Compound  Space group  System  Method  Calculated VBM–CBM gap [eV]  experimental value
Sb4Se3Te3  Cm  two-dimensional (2D) nanosheet, 3 layers  r2SCAN+D3(BJ)  0.3  bulk Sb2Se1.5Te1.5 (alloy): optical gap 0.09 eV (optical properties)